Computed values

PBE+D3(BJ) run on rhombohedral AlInO₃ (space group No. 160), substitutional N on the O site (N_{O}) (site 1 of 3), 8.33% N-doped finished: lattice constant a = 3.262 Å, c = 18.13 Å, mean dopant–nearest-neighbour distance = 1.912 Å, change in average atomic volume = 0.818 %
PBE run on Sc2PBr3 (space group P4/mmm) finished: mean atomic volume = 26 Å3/atom
PBEsol run on NiAs-type PtSn (101̄0) (space group No. 194), thickness t = 10.7 Å finished: average nearest-neighbor distance = 2.699 Å, film thickness measured between the outermost atomic centers = 9.237 Å, minimum atomic pair distance r_min = 2.684 Å
LDA run on trigonal FeMnPt (space group No. 156) finished: electronic DOS in a window of about ±0.2 eV centered on the Fermi energy = 1.255 states/eV per atom, mean Fermi velocity ⟨v_F⟩ = 3.290 10⁵ m/s